Calculated properties

When monoclinic AlGaIn₃Sb₅ in Cm (+3% biaxial strain parallel to (100), zero out-of-plane strain) is calculated with PBE, the nearest-neighbor distance averaged over all atoms is 2.796 Å, the shortest Ga–neighbor distance in the first coordination shell is 2.726 Å and the longest Ga bond length in the first coordination shell is 2.808 Å.

When In4Ga2P3Sb3 in Cm (+1.6% biaxial strain in the (001) plane, other dimensions held) is calculated with PBEsol, the nearest-neighbor distance averaged over all atoms is 2.556 Å, the shortest Ga–neighbor distance in the first coordination shell is 2.412 Å and the longest Ga bond length in the first coordination shell is 2.694 Å.

We ran PBEsol on WMo3Ru12 in Pmm2 (-3% uniaxial strain along [001], other dimensions held) and found that its nearest-neighbor distance averaged over all atoms is 2.650 Å, its shortest W–neighbor distance in the first coordination shell is 2.659 Å and its longest W bond length in the first coordination shell is 2.720 Å.

When cristobalite-type BPO₄ in I4̄ (-3% biaxial strain parallel to (001), zero out-of-plane strain) is calculated with PBE, the nearest-neighbor distance averaged over all atoms is 1.480 Å, the shortest O–neighbor distance in the first coordination shell is 1.468 Å and the longest O bond length in the first coordination shell is 1.540 Å.

We ran PBEsol on rhombohedral Ti₆HfC₂N₅ in R3m (-3.6% biaxial strain parallel to (0001), zero out-of-plane strain) and found that its nearest-neighbor distance averaged over all atoms is 2.073 Å, its shortest Hf–neighbor distance in the first coordination shell is 2.160 Å and its longest Hf bond length in the first coordination shell is 2.170 Å.

When cubic Hf₄C₃N in Pm3̄m (+2.4% biaxial strain parallel to (001), zero out-of-plane strain) is calculated with PBE, the nearest-neighbor distance averaged over all atoms is 2.310 Å, the shortest Hf–neighbor distance in the first coordination shell is 2.310 Å and the longest Hf bond length in the first coordination shell is 2.365 Å.

When monoclinic NiPtRu₂Si₄ in Pm (at the lattice parameters of Ru₂PtNiGe₄) is calculated with PBE, the nearest-neighbor distance averaged over all atoms is 2.454 Å and the average Si-site bond length (first coordination sphere) is 2.581 Å.

We ran PBEsol on monoclinic Zr₅Hf₂CN₆ in Cm (+2.4% biaxial strain parallel to (001), zero out-of-plane strain) and found that its nearest-neighbor distance averaged over all atoms is 2.281 Å, its shortest Zr–neighbor distance in the first coordination shell is 2.289 Å and its longest Zr bond length in the first coordination shell is 2.382 Å.

When orthorhombic AlGa₃P₂As₂ in Pmm2 (uniaxial strain ∥ [001]: +2%, transverse dimensions constant) is calculated with PBE, the nearest-neighbor distance averaged over all atoms is 2.435 Å, the shortest Al–neighbor distance in the first coordination shell is 2.415 Å and the longest Al bond length in the first coordination shell is 2.477 Å.

We ran PBEsol on inverse Heusler AlCoMn₂ in F4̄3m (+2.4% biaxial strain parallel to (001), zero out-of-plane strain) (remark: doubtful) and found that its nearest-neighbor distance averaged over all atoms is 2.484 Å, its shortest Mn–neighbor distance in the first coordination shell is 2.484 Å and its longest Mn bond length in the first coordination shell is 2.484 Å.

When orthorhombic V₂Ti₂HfN₅ in Immm (+4.5% [100]/[001] shear strain) is calculated with PBEsol, the nearest-neighbor distance averaged over all atoms is 2.042 Å, the shortest N–neighbor distance in the first coordination shell is 2.014 Å and the longest N bond length in the first coordination shell is 2.275 Å.

When hexagonal MoKAsCl₂ in P6̄m2 (at the lattice parameters of KTiAsCl₂) is calculated with PBE, the nearest-neighbor distance averaged over all atoms is 2.617 Å and the average distance from the Mo site to its 5 nearest neighbors is 2.504 Å.

We ran PBEsol on a 2D sheet of FeCuCl₄ (in-plane strain: +0.5%, biaxial) and found that its nearest-neighbor distance averaged over all atoms is 2.376 Å, its thickness between the outermost atoms is 2.868 Å, its shortest Fe–neighbor distance in the first coordination shell is 2.397 Å and its longest Fe bond length in the first coordination shell is 2.431 Å.

We ran PBE on rhombohedral ZrHfC₂ in R3̄m (+4.5% [11̄00]/[0001] shear strain) and found that its nearest-neighbor distance averaged over all atoms is 2.285 Å, its shortest C–neighbor distance in the first coordination shell is 2.280 Å and its longest C bond length in the first coordination shell is 2.376 Å.

We ran r2SCAN on orthorhombic SnCa₂O₄ in Pbam (at the lattice parameters of Ca₂PbO₄) and found that its nearest-neighbor distance averaged over all atoms is 2.189 Å and its average distance from the Sn site to its 6 nearest neighbors is 2.143 Å.

We ran PBEsol on a sheet of As2Sb2S3Te3 and found that its nearest-neighbor distance averaged over all atoms is 2.665 Å, its thickness between the outermost atoms is 7.188 Å, its lattice constant a is 3.915 Å, its lattice constant b is 6.778 Å and its average distance from the As site to its 6 nearest neighbors is 2.745 Å.

When tetragonal ZnCoTe₂ in P4̄m2 (at the lattice parameters of MnZnTe₂) is calculated with PBEsol, the nearest-neighbor distance averaged over all atoms is 2.611 Å and the average distance from the Co site to its 4 nearest neighbors is 2.580 Å.

We ran PBE on a 2D sheet of SnTiS₄ and found that its nearest-neighbor distance averaged over all atoms is 2.485 Å, its thickness between the outermost atoms is 2.905 Å, its lattice constant a is 3.549 Å, its lattice constant b is 6.295 Å and its average distance from the Ti site to its 6 nearest neighbors is 2.470 Å.

We ran r2SCAN on hexagonal Ca₄RbAsO₃ in P6̄m2 (at the lattice parameters of KCa₄AsO₃) and found that its nearest-neighbor distance averaged over all atoms is 2.379 Å and its average distance from the Rb site to its 12 nearest neighbors is 3.147 Å.

We ran PBE on Mg2CdPb in Pmm2 (-3% biaxial strain in the (100) plane, other dimensions held) and found that its nearest-neighbor distance averaged over all atoms is 3.070 Å, its shortest Cd–neighbor distance in the first coordination shell is 3.040 Å and its longest Cd bond length in the first coordination shell is 3.373 Å.

We ran PBEsol on cubic YInCs₂Br₆ in Fm3̄m (at the lattice parameters of Cs₂NaYBr₆) and found that its nearest-neighbor distance averaged over all atoms is 2.974 Å and its average distance from the In site to its 6 nearest neighbors is 2.916 Å.

When a 2D sheet of Sc₂As₂SeS₃Te₂ (at the lattice parameters of Sc₂Sb₂SeS₃Te₂) is calculated with PBEsol, the nearest-neighbor distance averaged over all atoms is 2.480 Å and the thickness between the outermost atoms is 6.508 Å.

We ran PBEsol on trigonal Mo₂Ni in P3̄m1 (at the lattice parameters of NiAl₂) and found that its nearest-neighbor distance averaged over all atoms is 2.501 Å and its average distance from the Mo site to its 3 nearest neighbors is 2.501 Å.

When Nb4CN3 in P-3m1 (-2.4% biaxial strain in the (11-20) plane, other dimensions held) is calculated with PBEsol, the nearest-neighbor distance averaged over all atoms is 2.139 Å, the shortest Nb–neighbor distance in the first coordination shell is 2.136 Å and the longest Nb bond length in the first coordination shell is 2.199 Å.